HSE predicts that the (101) surface of Nb2Rh in I4/mcm (4.0 Å film) has a calculated band gap of 0.0 eV.

GGA-PBEsol gives Cu-site Mn in Cu₂LaMg₆ in P4/mmm, no. 123 (12.5% Mn) (remark: doubtful: the k-mesh, or the interpolation on it, may be too coarse) a density of states within about 0.4 eV of the Fermi level of 0.575 states/eV per atom and a spin polarisation near the Fermi level of -6.36 %.

GGA-PBEsol predicts that the HfSc₄Mg₃(110) surface in P4/mmm, no. 123 (9.1 Å film) has a work function of 3.5 eV.

HSE12s predicts that the RhMgSi₂(010) surface in Cmcm, no. 63 (8.9 Å film) (remark: doubtful: it includes the strain energy of another functional's geometry) has a surface energy of 1.3 J/m2.

LDA gives CuZn₃S₄ in P4̄3m, no. 215 an elastic Debye temperature of 304.4 K.

GGA-PBEsol predicts that the WVNbTa(110) surface in F4̄3m, no. 216 (4.5 Å film) has a surface energy of 2.8 J/m2.

r²SCAN gives Bi₃Au₈In₄Sb in Fmm2, no. 42 a density of states within about 0.4 eV of the Fermi level of 0.379 states/eV per atom and an energy of mixing from InAu2Bi and InAu2Sb in the Pmma structure of -1.546 meV/atom.

GGA-PBEsol predicts that a (100) surface slab of InZrSc (about 8 Å thick, with Tl for the outermost In) has a mean distance to the nearest neighbour of 3.025 Å, a height between the outermost atoms of 6.665 Å and a distance from a replaced site to the nearest atom of the rest of the film of 3.070 Å.

rVV10 predicts that SnAt₂ in C2/m, no. 12 has a hole mass (harmonic mean over directions) of 0.336 m_e, a shear modulus (Hill average) of 7.48 GPa, a Young's modulus (Hill average) of 19.72 GPa and a Poisson's ratio (Hill average) of 0.317.

HISS gives Mo-site vanadium in MoScCa₂O₆ in C2/m, no. 12 (1 in 4) a net spin moment of the cell of 3 μB and a largest spin moment on one atom of 0.855 μB.

r²SCAN predicts that the Ti₃Sb(101) surface in I4/mcm, no. 140 (9.3 Å film) has a work function of 3.6 eV.

HSEsol gives neutral Li in an interstitial position in AcNaTe₂ in R3̄m, no. 166 (28-atom cell) a calculated widest gap near the Fermi level of 2.014 eV and a largest spin moment on one atom of 0.087 μB.

HSE gives the Ti₂MgC(112̄0) surface in R3̄m, no. 166 (7.7 Å film) (remark: doubtful: it includes the strain energy of another functional's geometry) a surface energy of 2.3 J/m2.

SevenNet-l3i5+D3(BJ) (machine-learned potential) predicts that Mo2S3Te in C2/m (remark: without LO-TO splitting) has a highest zone-center phonon frequency of 430 cm-1.

r²SCAN gives Zn-site Al in Zn₄ScCa in F4̄3m, no. 216 (1 in 16) a lattice constant a of 7.553 Å, a mean distance from the doped site to its 6 nearest neighbours of 2.685 Å and a change in volume per atom of 0.512 %.

HSE12 gives the PbLaO₂Cl(001) surface in P2₁/m, no. 11 (15.8 Å film) an electron affinity of 1.6 eV.

GGA-PBEsol gives Co₇AlSi₈ in P1, no. 1 (middle pair) an interaction energy of the pair (negative for attraction) of 0.205 eV.

HSE predicts that Al substituting for Zn in Ti5ZnGa2 in C2/m (1 in 4) has a density of states within about 0.4 eV of the Fermi level of 0.656 states/eV per atom.

HSE gives a neutral N-on-P antisite in Al₂Ga₂N₃P in R3m, no. 160 (32-atom cell) a density of states within about 0.4 eV of the Fermi level of 0.025 states/eV per atom.

LDA predicts that a neutral Te-on-Mo antisite (next to 2 S, 3 Se and 1 Te) in Mo₄S₂Se₅Te in Pm, no. 6 (24-atom cell, from the pure elements) has a formation energy of 5.4 eV.

HSE12 predicts that Bi₂Sr₂O₂Se₃ in C2/m, no. 12 has a calculated band gap of 1.9 eV.

r²SCAN gives S-site Se (next to 1 Ag, 3 Ba and 2 Bi) in BiAg₅Ba₂S₆ in C2/m, no. 12 (1 in 18) a substitution energy of 0.1 eV.

HSE predicts that the cobalt(0001) surface in P6/mmm, no. 191 (6.4 Å film) has a calculated band gap of 0.0 eV. When bulk Co (P63/mmc) is measured, the band gap is 0 eV (a metal, no gap).

r2SCAN+SOC predicts that Hf substituting for Y in Mg3Y3Rh2Zn in P31m (1 in 9) has a density of states within about 0.4 eV of the Fermi level of 0.630 states/eV per atom.

r2SCAN+rVV10 predicts that Sb-site Zn in Cs₃SbTe₃ in R3m, no. 160 (1 in 4) has a substitution energy of 0.6 eV.

LDA gives Zn₂ZrSc in Cmcm, no. 63 a density of states within about 0.2 eV of the Fermi level of 0.896 states/eV per atom.

r2SCAN+D3(BJ)-ATM gives the Nb₂Li₂Se₃S(112̄0) surface in P3m1, no. 156 (5.2 Å film) an electron affinity of 4.5 eV.

HISS gives the B₅P₂AsSb₂(100) surface in C2, no. 5 (7.7 Å film) a calculated band gap of 1.0 eV.

EV93 gives the KCs₂I₃(112̄0) surface in P3̄m1, no. 164 (10.5 Å film) a calculated band gap of 3.3 eV.

r²SCAN predicts that Fe-site Co in FeVTa₂ in P4/mmm, no. 123 (1 in 8) (remark: doubtful) has a lattice constant a of 3.087 Å, a lattice constant c of 6.307 Å, a mean distance from the doped site to its 8 nearest neighbours of 2.670 Å and a change in volume per atom of 0.218 %.

HSE gives Lu4Te3SO3 in C2 a calculated band gap of 1.1 eV.

HSE gives neutral interstitial Pd in Pd₆AgYO₈ in Pm3̄, no. 200 (32-atom cell) a calculated widest gap near the Fermi level of 0.598 eV and a calculated gap between filled and empty levels of 0.598 eV.